Simulation summary

compound; case; method; remark; ²⁷Al isotropic hyperfine coupling constant [MHz]; ²⁷Al anisotropic hyperfine constant b (A∥ = a + 2b) [MHz]
wurtzite AlN; Ti replacing Al complexed with Mg replacing Al, charge +1, spin 1/2, about Cs symmetry, nucleus: Al with 4 N at 1.87 to 1.91 Å, 1.91 Å from the atom with the most spin; DD-PBE0 on HSE06 geometries; the isotropic part lacks core polarization; -26.8; 1.25